MgNb2N3 in P63/mcm by r²SCAN => bulk modulus 277 GPa
VCaO₂ in R-3m, temperature: 300 by r²SCAN (remark: without scattering by spins) => lattice thermal conductivity in its best direction at 300 K by the Boltzmann equation in r2SCAN 31.76 W/(m K), mean lattice thermal conductivity with one isotope of each element at 300 K by the Boltzmann equation in r2SCAN 31.16 W/(m K), lattice thermal conductivity along a at 300 K by the Boltzmann equation in r2SCAN 31.76 W/(m K), lattice thermal conductivity along b at 300 K by the Boltzmann equation in r2SCAN 31.76 W/(m K), lattice thermal conductivity along c at 300 K by the Boltzmann equation in r2SCAN 27.93 W/(m K)